Computed values

[r2SCAN+U+rVV10] Na2Mn(SO4)2 (space group C2/c, no. 15): theoretical density = 3.15 g/cm³, energy above the lowest-energy combination of other phases = -1 meV atom⁻¹